Simulation summary

crystal	symmetry	system	method	atomic volume [Å³/atom]
Ba16RhZr3Ti12O48	No. 160	-	r2SCAN	13.3
ScCo2B2	No. 139	-	r2SCAN	10.1
Ba2HfO4	No. 139	no spin	r2SCAN+rVV10	16.5
LaZnGa3	I4mm	-	r2SCAN	19.9